Ir(111), with a quarter layer of O in fcc hollows (2×2), N atom (bonded to O, and to Ir of the surface) of intact adsorbed NO, coverage 0.98 per nm²
functional: r²SCAN on r²SCAN+rVV10 geometries
initial-state Bader charge of N (no core hole): 0.25 e
final-state partial charge on N from Bader analysis, including the charge of the core hole: -0.31 e
Bader electrons gained by the adsorbate upon core-hole creation (overestimates the charge transfer): 1.14

rhombohedral Sb2Te3 (space group R-3m), zirconium dopant on an antimony site, with the pure elements as reservoirs
functional: r²SCAN+rVV10 with HSE06 band edges
remark: an unsure finite-size correction; not checked against measurements
formation energy with the Fermi level at midgap: -2.23 eV
defect charge state q (EF at midgap): 1 e

ZB Al0.67Sc0.33N containing 12.5% lanthanum (cation basis), stress-free, one quasi-random Al26Sc16La6N48 cell
functional: r²SCAN+rVV10
remark: not checked against measurements
ΔE relative to wurtzite: 120.8 meV per formula unit

monoclinic HfO2, nitrogen dopant on an oxygen site, on the O site with 3 Hf neighbours at a mean 2.08 Å, net spin 0 μB at charge +3 and 1 μB at charge +2, in a metastable form at charge +3
functional: HSE06
remark: one charge is never the lowest (negative U); a lower electronic state was found
configuration coordinate displacement ΔQ for the +3/+2 transition: 2.93 amu^½ Å
maximum displacement of any atom between the q = +3 and q = +2 geometries: 0.24 Å

adsorbed PH on Mo(110)
functional: rev-vdW-DF2
minimum bond length from adsorbed-species phosphorus to surface molybdenum: 2.39 Å
d_P–H of the adsorbed species: 1.43 Å

clean ruthenium (0001) surface, reaction HfCp(NMe2)3 → C11H22HfN3* + H* (by C-H scission; HfCp(NMe2)3 = (cyclopentadienyl)tris(dimethylamido)hafnium) at a full inhibitor layer of pivalic acid (bound by tBuCOOH → C5H9O2* + ½ H2; 3.8 per nm²), less one molecule per cell,, 1.57 nm² cell, gas at 10 Pa
functional: transition-state theory on optB88-vdW//r²SCAN+rVV10
remark: not checked against measurements; an unconfirmed saddle; the inhibitors move aside, over an unknown barrier; with estimated vibrations
Arrhenius activation energy of the reaction from the adsorbed state at 250 °C: 1.03 eV
log10 k_fwd (k_fwd in s⁻¹, adsorbed reactant) at 250 °C: -1.6
lg(k_rev/s⁻¹), T = 250 °C: 4.8
log10 of the reaction probability per surface collision at 250 °C: -12.6

gas-phase dissociative electron attachment e⁻ + HfCp2F2 → HfCpF2 + Cp⁻
functional: B2GP-PLYP-D3(BJ)//ωB97X-D3(BJ)
remark: not checked against measurements
thermochemical threshold at 0 K: 2.31 eV

aqueous-phase Si-C bond scission by acidic hydrolysis (H3O⁺) in the Si(OH)3-CH2SiH3 cluster model of SiC or SiCO, 3 further explicit waters, etchant at 1 mol/L, dissociative path
functional: ωB97M-V/C-PCM//B3LYP-D4
remark: this method missed its lab check; probably too high, as the hydronium must stay beside the bond
activation free energy at 25 °C (largest rise from the reactants or any earlier minimum): 160.1 kJ mol⁻¹
log10 of the Eyring rate constant per bond (s⁻¹) at 25 °C and 1 M etchant: -15.3

monoclinic ZrO2, mercury dopant on a zirconium site, net spin 0 μB at charge 0 and 1 μB at charge -1, in a metastable form at charge -1
functional: HSE06
remark: one charge is never the lowest (negative U); the host also self-traps holes; such values missed their lab check
emission bandwidth at 0 K for hole capture by a center of charge -1: 0.46 eV

Ge, pair made of a monovacancy and the fluorine interstitial, net spin 0 μB at charge +1 and 1 μB at charge 0
functional: DD-r²SCAN
remark: such values missed their lab check
Eem for electron capture at q = +1 (vertical, if radiative): 0.58 eV
vertical excitation energy from the VBM to the defect level, initial charge state +1: 0.13 eV

non-crystalline SiO2 with 4.1 surface OH groups per square nanometer, reaction O-H* + Ru(EtCp)2 → O-Ru(EtCp)* + EtCpH (Ru(EtCp)2 = bis(ethylcyclopentadienyl)ruthenium) at a full inhibitor layer of butanoic acid (bound by nPrCOOH + OH* → C4H7O2* + H2O; 3.4 per nm²), less one molecule per cell,, 1.45 nm² cell
functional: optB88-vdW//r²SCAN+rVV10
remark: not checked against measurements; an unconfirmed saddle; one patch of a glass that a learned potential made; the slab has a lower form
transition-state energy relative to the separated reactants: 0.71 eV
surface reaction barrier starting from the adsorbed state: 1.76 eV

SiO2 on (110)-oriented Si0.75Ge0.25 strained to match the silicon lattice, mean line of the regular O atoms inside the amorphous SiO2 in a stack
functional: HSE06 ΔSCF
remark: one small model of the interface
O 1s XPS binding energy from the valence-band edge of Si0.75Ge0.25, calibrated with one measured peak: 532.33 eV

pristine α-Al2O3(0001), ordered monolayer of the carboxylic acid C13H23F3O2 (R-COOH → RCOO* + H*, R = 12,12,12-trifluorododecyl, H* on a surface anion), 2.56 molecules per nm², 1 per cell
functional: rev-vdW-DF2
remark: not checked against measurements
energy of reaction per attached molecule starting from the unfunctionalised substrate and the gas (negative if downhill): -3.09 eV
SAM formation energy per area vs the unfunctionalized surface and gas-phase precursor (favorable when negative): -7.9 eV/nm²

ZnInGaO4 (space group R3m), vanadium dopant on a gallium site
functional: DD-RSH-CAM
remark: this method missed its lab check
most positive stable charge: 2 e
q_min (lowest stable charge state): 0.00 e

gaseous PCl2(OEt), name: dichloro(ethoxy)phosphine
functional: ωB97M-V//ωB97X-D3(BJ)
Cl 3p contribution to the hole orbital after ionisation without geometry relaxation: 43 %
P 3p contribution to the hole orbital after ionisation without geometry relaxation: 29 %
P 3s contribution to the hole orbital after ionisation without geometry relaxation: 19 %
RMS radius of the orbital vacated by vertical ionization: 1.9 Å

wurtzite GaN with 4.17% In on the cation sublattice, stress-free, one quasi-random Ga46In2N48 cell, single domain
functional: LDA
remark: the same calculation in r2SCAN+rVV10 missed its lab check
d33: 2.9 pm/V
d31: -1.5 pm/V
d15: -3.5 pm/V
effective piezoelectric coefficient d33,f of a clamped film along c: 2.09 pm/V

gaseous MnH(CO)3⁻, doublet, anion of: tricarbonylhydridomanganese
functional: ωB97X-D3(BJ)
θ_max(C–Mn–H): 180 °

Al + Sr system (two neutral atoms in free space), lowest electronic state found, spin-unrestricted
functional: scalar-relativistic r²SCAN
net number of unpaired electrons at 1.1 Å: 3
net number of unpaired electrons at 1.2 Å: 1
net number of unpaired electrons at 1.3 Å: 1
net number of unpaired electrons at 1.4 Å: 1
net number of unpaired electrons at 1.5 Å: 1
net number of unpaired electrons at 1.6 Å: 1

aqueous HCl + Ti(OH)2(OOH)(NHTi(OH)3) reaction that gives TiCl(OH)2(OOH) + Ti(OH)3(NH2), undissociated molecules at 1 mol/L in pure water, no explicit solvent
functional: DLPNO-CCSD(T)/CBS//B3LYP-D4 plus ωB97M-V/SMD solvation
remark: checked against only a few measurements
free energy of reaction ΔGr (T = 25 °C): -96.0 kJ mol⁻¹

H2SO4-facilitated splitting of the Si–N linkage of Si(OH)3-NHSiH3 (a molecular model of silicon nitride) by water in aqueous media, 3 further explicit waters, etchant at 1 mol/L, its parts already together, associative path
functional: PBE0-D3(BJ)/SMD//B3LYP-D4
remark: this method missed its lab check
free energy of the pre-reaction complex with respect to the isolated reactants at 25 °C: 12.1 kJ mol⁻¹
ΔG(INT) vs. separated reactants (adduct, 25 °C): 6.7 kJ mol⁻¹
Gibbs free energy of TS2 (Si–N bond cleavage with H transfer) relative to the separated reactants at 25 °C: 27.2 kJ mol⁻¹
Gibbs energy ΔG of the post-reactive complex relative to the reactants at infinite separation (25 °C): -37.4 kJ mol⁻¹

bare W(110), reaction Hf(NEtMe)4 → Hf(NEtMe)3* + NEtMe* (Hf(NEtMe)4 = tetrakis(ethylmethylamido)hafnium) at a full inhibitor layer of trimethoxy(propyl)silane (bound by Si(nPr)(OMe)3 → SiC5H13O2* + CH2O* + ½ H2; 2.0 per nm²), 1.48 nm² cell
functional: r²SCAN+rVV10
remark: not checked against measurements; from a constrained structure, not a true saddle; the inhibitors move aside, over an unknown barrier
transition-state energy relative to the separated reactants: 3.25 eV
surface reaction barrier starting from the adsorbed state: 4.24 eV
ETS(inhibited) − ETS(uninhibited), each at its best site: 6.52 eV

a-In2O3, In atom (bonded to 6 O; 3.39 Å from the defect) at an O vacancy holding one H (charge -1; as H on metal; the missing O was bonded to 3 In; nearest metals In at 1.4 Å, In at 1.9 Å, In at 2.3 Å, In at 3.1 Å and In at 3.8 Å)
functional: r2SCAN
remark: not checked against measurements; a learned potential made the glass; metals trap two of the electrons, and in HSE06 such forms are almost never as stable as charge +1; without the cell's charged background, about 0.2 eV higher per unit of positive charge; with the core hole its sign may differ
initial-state indium 1s core-electron binding energy minus its mean value in the film without defects: -0.02 eV
initial-state ΔBE(In 1s) vs. the same atom without the defect: 0.18 eV

Ti (space group P63/mmc), B–vacancy complex, B next to 12 Ti, including the vacancy's formation, B taken from B2H6 with release of H2
functional: r2SCAN
remark: not checked against measurements
heat of solution without zero-point correction: 0.98 eV
solution energy E_sol including zero-point energy: 0.58 eV

Ti(NH2)Cl* fragmentation step giving TiCl* + NH2* on a TiN(100) slab with an N/Ti mixed termination
functional: optB88-vdW//rev-vdW-DF2
remark: this method puts whole depositions too far uphill
reaction energy with each species adsorbed separately: 1.91 eV